1. lead zirconium hafnium oxide (Pb₂ZrHfO₆) [No. 25]: PBE (remark: doubtful) hole mass (harmonic mean over directions) 0.559 m_e